First-principles data

Ba2MnO3 [P-3m1]
functional: DFT-PBEsol
remark: doubtful: two programs disagree under PBEsol
calculated band-gap energy: 0.3 eV

CsRb3P2F10 [Pmm2]
functional: PET-MAD-S 1.6 (machine-learned potential)
modulus of rigidity (Hill average): 10.40 GPa
Young's modulus E in the Hill approximation: 27.01 GPa
Voigt-Reuss-Hill Poisson ratio ν_VRH: 0.298
aggregate compressional wave velocity V_P: 3.237 km s⁻¹
S-wave velocity of the polycrystalline material: 1.736 km s⁻¹
elastic Debye temperature θ_D: 215.2 K

Sn7Ge5 [Cm]
functional: GFN1-xTB (tight binding)
remark: doubtful: it relaxed to a cell whose proportions differ from the given one's by over 8%
lowest zone-center optical phonon frequency (negative if imaginary): -115.5 cm-1

MgLa3O [Pm-3m], -2% uniaxial strain along [001]
functional: MACE-MPA-0 (machine-learned potential)
energy relative to the unstrained structure: 2.034 meV per atom
tension-positive uniaxial stress: -1.219 GPa

PtCu [C2], -1.2% biaxial strain in the (100) plane
functional: DFT-r2SCAN
remark: doubtful: the k-mesh, or the interpolation on it, may be too coarse
density of states within about 0.2 eV of the Fermi energy: 0.606 states/eV per atom

Li2HgSiS2Se2 [Fmm2]
functional: DFT-HSE06
calculated band-gap energy: 2.3 eV

KRbSn2O3 [R-3m]
functional: MACE-MPA-0 (machine-learned potential)
volume: 24 Å³ per atom

In6PSb5 [Pmm2]
functional: PBE0
remark: doubtful
calculated E_g (direct): 0.695 eV

WRhCoCu [F-43m]
functional: DFT (LDA)
magnetic moment per atom: 0.0 μ_B/atom

Ti7Ni6 [R-3m]
functional: DFT-HSE06
volume: 14 Å³ per atom

Na2SrSnSe4 [I-42m]
functional: PET-MAD-S 1.6 (machine-learned potential)
elastic modulus C11: 53.53 GPa
elastic modulus C12: 9.95 GPa
elastic modulus C13: 15.73 GPa
elastic modulus C33: 47.75 GPa
elastic modulus C44: 7.83 GPa

K2CaTa2O7 [I4/mmm]
functional: DFT (LDA)
bulk elastic modulus: 122 GPa

inverse Heusler Fe2CoGe, +1% uniaxial strain along [001]
functional: PET-OMat-S (machine-learned potential)
energy relative to the unstrained structure: 0.481 meV per atom
tension-positive uniaxial stress: 1.305 GPa

C2Cl16Si6 [P-1]
functional: PET-MAD-S 1.6+D3(BJ) (machine-learned potential)
remark: without LO-TO splitting
highest optical phonon frequency at Γ: 860 cm-1

Cd4SSe2Te [P-4m2]
functional: TASK
calculated band-gap energy: 1.8 eV

SnS, 2D slab, on the lattice of SnSe
functional: DFT (LDA)
ionisation energy: 5.1 eV